{"compound": "Ti₃HfC₂S₃", "space_group": "R3m, rhombohedral", "method": "r2SCAN", "remark": "the magnetic order is undecided", "max. atomic moment [Bohr magnetons]": 0.11, "magnetization [T]": 0.03, "absolute DOS spin polarization at EF [%]": 1, "lowest energy among non-FM spin configurations, referenced to FM [meV per magnetic atom]": 1}